compound & space group & case & functional & remark & result & lab value \\
\hline
HfTi2Cu & P4/mmm & - & PBEsol & - & volume 16.4 Å³/atom & - \\
Fe1 La1 O6 Ru2 & R3 & - & HSE12 & doubtful & net magnetic moment 0.30 μB/atom & - \\
Al2 Mn3 Pd1 Zr2 & P3m1 & spins ferromagnetic & PBEsol & - & formation energy -0.19 eV/atom & - \\
Cd4 S7 Sn3 & Imm2 & - & PBEsol & - & volume 21.4 Å³/atom & - \\
ordered CuGa$_2$S$_3$I$_{0.5}$Br$_{0.5}$ & P1 & - & HSE06 & - & longest distance from Ga to its first shell of neighbours 2.522 Å & - \\
Au1 Pt5 & P$\bar{6}$2m & on the lattice of Pt5Cu & SevenNet-l3i5 (machine-learned potential) & - & bulk modulus 288 GPa & - \\
Sc2IrCrO8 & Cmmm & - & vdW-DF-cx & - & net magnetic moment 0.22 μB/atom & - \\
ordered GeSe$_{0.5}$Te$_{0.5}$ & - & two-dimensional crystal, -1.5% biaxial strain in its plane & evGW0@PBEsol & - & calculated smallest direct gap 0.769 eV & - \\
ordered In$_{0.25}$Al$_{0.75}$Sb$_{0.5}$As$_{0.5}$ & R3m & -2.25% biaxial strain in the (0001) plane & HSE06 & - & volume 26.4 Å³/atom & - \\
RhNiZnGa & F-43m & +1.2% biaxial strain in the (110) plane & HSE06 & - & calculated band gap 0.00 eV & - \\
Mn1 Sn3 Sr1 & Pm$\bar{3}$m & - & HSE06 & not the ground state & calculated band gap 0.00 eV & - \\
Cd1 Pb2 Sn1 Te4 & P4/mmm & P4mm order with 57% unlike pairs & r2SCAN & doubtful & density of states within about 0.4 eV of the Fermi level 0.131 states/eV per atom & - \\
1T-TiTe$_2$ & - & -1% biaxial strain in the (11-20) plane & mBEEF & - & density of states within about 0.2 eV of the Fermi level 0.418 states/eV per atom; mean Fermi velocity 4.249 10⁵ m/s & - \\
Na2PdBr6 & R-3 & - & MN12-SX & - & calculated band gap 1.78 eV & - \\
ordered Sr$_{0.5}$Ca$_{0.5}$Y$_2$O$_4$ & F$\bar{4}$3m & -0.8% biaxial strain in the (001) plane & SOGGA & - & calculated smallest direct gap 4.075 eV & - \\
MgMn6Se5Te2 & R3m & - & PBEsol+DMFT & - & largest lasting moment of a d shell in the paramagnet 4.831 μB; largest instantaneous moment of a d shell 4.848 μB & - \\
Ir4PdNi & Amm2 & - & MACE-MPA-0 (machine-learned potential) & - & formation energy 0.10 eV/atom & - \\
CsCl-type AgLi & Pm$\bar{3}$m & on the lattice of AgZn & PBEsol & - & density of states within about 0.2 eV of the Fermi level 0.298 states/eV per atom; mean Fermi velocity 10.14 10⁵ m/s & - \\
Cd1 Na2 Sb2 Sr1 & P$\bar{4}$m2 & - & PET-OMAD-S (machine-learned potential) & - & shear modulus (Hill average) 10.24 GPa; Young's modulus (Hill average) 26.69 GPa; elastic constant C11 42.78 GPa; elastic constant C12 12.09 GPa; elastic constant C13 12.15 GPa; elastic constant C33 44.54 GPa & - \\
Nb8 Re1 & I4/mmm & at 16 GPa & r2SCAN & - & density of states within about 0.2 eV of the Fermi level 0.984 states/eV per atom & - \\
Cl6 In1 Lu1 & C2/m & - & HSEsol & - & calculated band gap 5.14 eV & - \\
NbAu & Pnma & - & HSE06 & - & calculated band gap 0.00 eV & - \\
Ni2Nb2Si3Ge & P4mm & on the lattice of Ni2Mo2Si3Ge & WC & - & density of states within about 0.2 eV of the Fermi level 0.682 states/eV per atom & - \\
At1 C1 N1 & R3m & on the lattice of CIN & HISS+SOC & - & calculated smallest direct gap 4.675 eV; hole mass (harmonic mean over directions) 0.781 m_e & - \\
Cd1 Pb4 Se3 Te2 & Cm & - & r2SCAN & - & mean electron effective mass 0.23 m_e & - \\
Lu1 Nb1 O4 & I4$_1$/amd & - & PBEsol & without LO-TO splitting & highest zone-center phonon frequency 908 cm-1 & - \\
Ag1 Co2 & I4/mmm & - & r2SCAN & doubtful: it relaxed to a cell whose proportions differ from the given one's by over 8% & density of states within about 0.2 eV of the Fermi level 0.638 states/eV per atom; mean Fermi velocity 4.450 10⁵ m/s; spin polarisation near the Fermi level -60.33 %; shear modulus (Hill average) 50.38 GPa; Young's modulus (Hill average) 135.2 GPa; elastic constant C11 197.2 GPa & - \\
B3 Cr5 & I4/mcm & +1.5% biaxial strain in the (001) plane, other dimensions held & LDA & - & calculated band gap 0.00 eV & unstrained B3 Cr5 (I4/mcm): band gap 0 eV (metallic, no gap) \\
B2 CoFe & Pm$\bar{3}$m & - & LDA & - & density of states within about 0.2 eV of the Fermi level 0.893 states/eV per atom; mean Fermi velocity 3.012 10⁵ m/s; spin polarisation near the Fermi level -70.16 %; largest spin moment on one atom 2.636 μB & ordered moment 2.9 μB (for Fe) \\
HgBe7S6Se2 & P3m1 & - & r²SCAN-L & - & volume 16.3 Å³/atom & - \\
Ta8 V1 & I4/mmm & - & r2SCAN & - & elastic constant C33 275.8 GPa; elastic constant C44 69.64 GPa; Poisson's ratio (Hill average) 0.357; longitudinal speed of sound in a polycrystal 4.261 km/s; transverse speed of sound in a polycrystal 2.011 km/s; elastic Debye temperature 259.2 K & - \\
WTa2VC3 & R3m & - & revTPSS & - & density of states within about 0.2 eV of the Fermi level 0.426 states/eV per atom & - \\